First-principles data

CsSeO4 in I41/amd, (001) surface, 7.3 Å film by DFT-PBEsol → γ_surf 0.10 J/m²